First-principles data

Ti4Ir2Co4NiPtAl4 (I-42m), +2% uniaxial strain along [001] | r2SCAN meta-GGA | lattice parameter along the a axis 5.949 Å | c-axis length 12.18 Å | ρ 9.043 g cm⁻³ | average nearest-neighbor distance 2.573 Å | min. Ni–1NN distance 2.558 Å | maximum distance from Ni to its first-shell neighbors 2.564 Å
Cd3GeS3Te (Amm2), -1.5% equibiaxial strain in (001) | HSE06 hybrid DFT | lattice parameter along the a axis 4.102 Å | b lattice parameter 9.272 Å | c-axis length 11.09 Å | ρ 4.990 g cm⁻³ | average nearest-neighbor distance 2.579 Å | min. Te–1NN distance 2.781 Å
Heusler-type trimanganese silicide, -0.5% axial strain in the [111] direction | DFT (PBEsol) (remark: doubtful) | lattice parameter along the a axis 5.561 Å | ρ 7.452 g cm⁻³ | average nearest-neighbor distance 2.398 Å | min. Mn–1NN distance 2.398 Å | maximum distance from Mn to its first-shell neighbors 2.411 Å | average lateral strain 0.117 % [experimental value: unstrained Mn3Si (DO3, Fm-3m): a = 5.726 Å (powder, X-ray diffraction); unstrained Mn3Si (cubic, Fm-3m): density 6.6 g/cm³ (theoretical density)]
C7H6N4S (P-1) | r2SCAN+D3(BJ) (remark: doubtful: two programs disagree under rVV10) | lattice parameter along the a axis 3.817 Å
NiCoCaSi2 (I-4m2) | r2SCAN meta-GGA | lattice parameter along the a axis 3.887 Å | c-axis length 9.856 Å | ρ 4.769 g cm⁻³ | average nearest-neighbor distance 2.427 Å
ZnMg5 (Amm2) | r2SCAN meta-GGA | lattice parameter along the a axis 4.960 Å | b lattice parameter 3.169 Å | c-axis length 15.86 Å | ρ 2.489 g cm⁻³ | average nearest-neighbor distance 3.002 Å | min. Mg–1NN distance 2.962 Å
K2TiN2 (P-3m1) | r2SCAN meta-GGA | lattice parameter along the a axis 3.175 Å | c-axis length 10.59 Å | ρ 2.768 g cm⁻³ | average nearest-neighbor distance 2.309 Å | min. K–1NN distance 2.597 Å | maximum distance from K to its first-shell neighbors 2.597 Å
PtRh3Y4 (P4/mmm), +1% equibiaxial strain in (110) | r2SCAN meta-GGA | lattice parameter along the a axis 4.842 Å | c-axis length 6.974 Å | ρ 8.732 g cm⁻³ | average nearest-neighbor distance 2.980 Å | min. Y–1NN distance 2.977 Å | maximum distance from Y to its first-shell neighbors 2.990 Å
Ti2PbBaO6 (Amm2) | r2SCAN meta-GGA | lattice parameter along the a axis 3.934 Å | b lattice parameter 7.890 Å | ρ 6.896 g cm⁻³ | average nearest-neighbor distance 2.040 Å
Ni3Pt2Mn (Pmmm), at 8 GPa | DFT (PBEsol) | lattice parameter along the a axis 2.641 Å | b lattice parameter 3.456 Å | c-axis length 7.819 Å | ρ 14.45 g cm⁻³ | average nearest-neighbor distance 2.494 Å | min. Ni–1NN distance 2.410 Å
Ir2SrSi2 (I4/mmm) | r2SCAN meta-GGA | lattice parameter along the a axis 4.135 Å | c-axis length 10.47 Å | ρ 9.800 g cm⁻³ | average nearest-neighbor distance 2.568 Å | min. Ir–1NN distance 2.400 Å | maximum distance from Ir to its first-shell neighbors 2.400 Å
NiK2H4 (I4/mmm) | HSE06 hybrid DFT | lattice parameter along the a axis 5.754 Å | c-axis length 7.405 Å | ρ 1.909 g cm⁻³ | average nearest-neighbor distance 1.894 Å | min. Ni–1NN distance 1.534 Å | maximum distance from Ni to its first-shell neighbors 1.534 Å